First-principles data

MnPtNi₂N [P4/mmm, tetragonal], magnetic ordering: UUD; N12; electronic DOS in a window of about ±0.4 eV centered on the Fermi energy 0.939 states/eV per atom; spin polarisation of the electronic states near the Fermi level -0.61 %; largest atomic spin magnetic moment 2.878 μ_B; energy relative to the solution from a ferromagnetic initial guess -38.30 meV per Mn atom